Calculated properties

| crystal | symmetry | system | method | local spin population from Voronoi analysis [electrons] |
|---|---|---|---|---|
| baddeleyite-type HfO$_2$ | - | C–Y defect pair (C$_{\mathrm{O}}$–Y$_{\mathrm{Hf}}$), charge 0, spin 1/2, on the O site with 3 Hf at a mean 2.08 Å, about C1 symmetry, nucleus: Y with 6 O at 2.16 to 2.35 Å and 1 C at 2.83 Å, part of the defect, 2.83 Å from the atom with the most spin | DD-PBE0 on HSE06 geometries | 0.002 |
| 4H-SiC | P63mc | Ga on Si's site next to Ga on Si's site, 4H polytype, charge -1, spin 1/2, on the hexagonal site of Si and the hexagonal site of Si, about Cs symmetry, nucleus: C with 3 Si at 1.85 to 1.87 Å and 1 Ga at 2.03 Å, 3.14 Å from the atom with the most spin, mean of 2 alike | r²SCAN on HSE06 geometries | 0.119 |